Calculated properties

r²SCAN+rVV10 gives C2/m TaTe2(20-1) on I-42m Cu2WS4(001) (remark: this method failed a lab check: work of separation) an ideal work of separation (W_sep) of 0.26 J/m².
dielectric-dependent PBE0 predicts that a-B0.9Zn0.1O1.45/Si (remark: a learned potential made the glass; this method failed its lab check) has a computed insulator band gap of 9.312 eV.
r²SCAN+rVV10 gives a film of Mg (0001) on N-terminated Ta2N (0001) a separation work of 2.36 J/m², an interfacial work of adhesion (bounded above by 2γ of the metal) of 1.33 J/m², a Young's contact angle of 0 deg and an interfacial separation of 1.26 Å.
r²SCAN with HSE06 band edges gives Co3Ga on amorphous Al2O3 (remark: a learned potential made the glass; doubtful) an EF − Ev at the interface of 4.089 eV.
r²SCAN with HSE06 band edges predicts that H-terminated diamond (111) with an ErAs overlayer (remark: this method failed its lab check; 4f levels left out) has an Ec − EF at the interface of 1.94 eV and an EF − Ev at the interface of 3.36 eV.
r²SCAN+rVV10 predicts that hexagonal Ru (0001) on a rhombohedral Bi2Se3 (0001) substrate has a closest atomic contact across the interface of 2.46 Å and an interface dipole of 0.41 eV.
a dielectric-dependent hybrid + spin-orbit coupling predicts that β-Al1.25Ga0.75O3/β-Al0.5Ga1.5O3 on β-Al1.25Ga0.75O3(−201) (remark: this method failed a lab check: barrier for holes) has a valence band offset of β-Al1.25Ga0.75O3 with respect to β-Al0.5Ga1.5O3 of -0.255 eV.
HSE06 + spin-orbit coupling predicts that the In0.1875Al0.8125As0.75Sb0.25/In0.375Ga0.625As0.875Sb0.125 interface grown on InP(001) has a conduction band offset of In0.375Ga0.625As0.875Sb0.125 with respect to In0.1875Al0.8125As0.75Sb0.25 of -0.834 eV, a valence band offset of In0.1875Al0.8125As0.75Sb0.25 with respect to In0.375Ga0.625As0.875Sb0.125 of -0.296 eV, a computed energy gap of In0.1875Al0.8125As0.75Sb0.25 of 1.631 eV and a computed energy gap of In0.375Ga0.625As0.875Sb0.125 of 0.502 eV.
r²SCAN+rVV10 with HSE06 band edges predicts that orthorhombic perovskite NaMgF3 (010) on top of orthorhombic Bi2TeO5 (100) has a valence band offset of NaMgF3 with respect to Bi2TeO5 of -3.11 eV and a conduction band offset of NaMgF3 with respect to Bi2TeO5 of 3.41 eV.
r²SCAN+rVV10 gives hexagonal InN (0001)A on an orthorhombic ThS2 (001) substrate an ideal work of separation (W_sep) of 1.59 J/m², a closest atomic contact across the interface of 1.78 Å and an interface dipole of 0.16 eV.
r²SCAN+rVV10 gives Pm-3m FeNi3(111) on P-3m1 Sb2Te(0001) an ideal work of separation (W_sep) of 1.73 J/m², a closest atomic contact across the interface of 2.56 Å and a work function difference (FeNi3 minus Sb2Te) of 0.81 eV.
r²SCAN gives Cl interstitial at the Sc3Si5(11-20)/Si(001) interface (1.12 x 10^14 cm^-2) (remark: another sort of site lies lower; a lone dopant may differ; an idealized interface; this method failed its lab check) an energy of segregation from the silicon interior to the interface of -3.41 eV, a bulk-to-interface segregation energy ΔE_seg (Sc3Si5 bulk reference) of -1.54 eV, a partitioning energy (bulk Sc3Si5 minus bulk Si) of -1.87 eV and a ΔΦBn (doped − undoped) of 0.06 eV.